CeSO$_5$H (space group #14) was studied in r2SCAN+U, where its nearest neighbours (H–O) equals 0.97 Å, its nearest neighbours (S–O) equals 1.46 Å and its nearest neighbours (Ce–O) equals 2.41 Å.
Within r2SCAN+rVV10, ZnAuBa$_2$ (space group #160) is found to have a bulk modulus of 18 GPa.
NiCoAs (space group #62) was studied in r2SCAN meta-GGA, where its absorption of a small sphere in water (400 to 700 nm) equals 15 μm²/μm³ and its absorption of a small sphere in water (700 to 1350 nm) equals 4.5 μm²/μm³.
CoNb$_2$P (space group #11) was studied in r2SCAN meta-GGA, where its elastic constant (C46) equals 11.8 GPa.
Au$_4$ScSi$_2$ (space group #65) was studied in r2SCAN meta-GGA, where its states at the Fermi level per eV per atom of its element (Sc 3d) equals 0.60, its states at the Fermi level per eV per atom of its element (Au 5d) equals 0.079 and its states at the Fermi level per eV per atom of its element (Si 3p) equals 0.22.
Within r2SCAN meta-GGA, Co$_{30}$Lu$_6$P$_{19}$ (space group #174) is found to have a mean Bader charge (Lu) of 1.69 e, a mean Bader charge (Co) of 0.09 e and a mean Bader charge (P) of -0.68 e.
Within r2SCAN meta-GGA, AcH$_3$F$_6$ (space group #160) is found to have an energy of formation of -2.8 eV per atom.
Rh$_2$LaCa$_2$ (space group #71) was studied in r2SCAN meta-GGA, where its absorption of a small sphere in water (400 to 700 nm) equals 16 μm²/μm³ and its absorption of a small sphere in water (700 to 1350 nm) equals 6.4 μm²/μm³.
Within r2SCAN+U+rVV10, Fe$_2$CaBr$_8$ (space group #12) is found to have a net moment of 0.0 μB per atom.
Within r2SCAN meta-GGA, ordered Ba$_{0.625}$Sr$_{0.125}$Ca$_{0.25}$ (space group #26) is found to have an electrons per atom (filled shells, Ba 5p) of 6.0 and a band centre from the Fermi level (filled shells, Ba 5p) of -14.60 eV.
Sn$_2$Ba$_4$F (space group #139) was studied in r2SCAN meta-GGA, where its colour CIELAB (L*) equals 65, its colour CIELAB (a*) equals 2, its colour CIELAB (b*) equals 5 and its colour CIELAB (C*) equals 5.
BaMn$_2$P$_4$O$_{14}$ (space group #2) was studied in r2SCAN+U, where its mean electron mass equals 2.10 electron masses.
Within r2SCAN meta-GGA, AgRhLa$_2$ (space group #166) is found to have a field gradient Vzz (Ag) of -0.02 ×10²¹ V/m².
Ni$_6$Mg$_2$N (space group #225) was studied in r2SCAN meta-GGA (remark: metallic, and in good metals electrons carry most of the heat), where its bulk over shear modulus equals 2.75, its longitudinal sound speed equals 5.97 km/s, its transverse sound speed equals 2.96 km/s, its mean sound speed equals 3.32 km/s, its Debye temperature equals 444 K and its minimum lattice thermal conductivity equals 1.3 W/(m K).
Within r2SCAN meta-GGA, AlMn$_4$Zr (space group #216) is found to have an electrons per atom (filled shells, Zr 4d) of 3.3, a band centre from the Fermi level (filled shells, Zr 4d) of -2.11 eV, an electrons per atom (filled shells, Mn 3d) of 5.8, a band centre from the Fermi level (filled shells, Mn 3d) of -2.43 eV, an electrons per atom (filled shells, Al 3p) of 2.6 and a band centre from the Fermi level (filled shells, Al 3p) of -3.13 eV.
Within r2SCAN meta-GGA, SrAg2F8 (space group I422) is found to have a field gradient Vzz (F) of 21.0 ×10²¹ V/m² and a field gradient's asymmetry (F) of 0.05.